DFT results

formula; case; functional; remark; result
cubic In2O3; Te_O, charge +1, spin 1/2, about C1 symmetry, nucleus: Te with 1 O at 2.25 Å and 4 In at 2.55 to 3.06 Å, part of the defect and with the most spin; HSE06 hybrid DFT; this charge is never the stable one; "net spin on the atom (in its Voronoi cell) 0.356 electrons; net s spin on the atom (in its PAW sphere) 0.029 electrons; net p spin on the atom (in its PAW sphere) 0.241 electrons; net d spin on the atom (in its PAW sphere) 0.023 electrons"
hexagonal La2O3; N_O-V_La, charge -3, spin 1/2, on the O site with 6 La at a mean 2.73 Å, about C1 symmetry, nucleus: La with 6 O at 2.28 to 2.84 Å and 1 N at 2.73 Å, 2.73 Å from the atom with the most spin, mean of 2 alike; PBEsol on HSE06 geometries; -; net spin on the atom (in its Voronoi cell) -0.002 electrons